Compound, Space group, Functional, DOS at the Fermi level [per eV per atom]
SrZrRh2, P4/mmm, r2SCAN meta-GGA, 0.33
monoclinic Ta₆W₃Mo, "P2₁/m, No. 11", r2SCAN meta-GGA, 0.88
orthorhombic ZrTi₂Ru, "Immm, No. 71", r2SCAN meta-GGA, 1.00
orthorhombic Ba₇Ga₄As₉, "Pmmn, No. 59", r²SCAN+rVV10, 0.033